Within PBEsol, CoNi3 in P6_3/mmc is found to have a shear modulus G of 90 GPa and a Young's modulus (Y) of 239 GPa.
W4H3(3 3 2) surface in I-43d was studied in r²SCAN (remark: perhaps lowered by a distortion), where its surface energy equals 0.53 J/m².
Within r2SCAN+rVV10, Th4AuBi2As in P4/mmm is found to have an average volume per atom of 30.8 Å³/atom.
Within r2SCAN+rVV10, Sc2Te3 in Pnma is found to have a net spin moment of 0.00 Bohr magnetons per atom.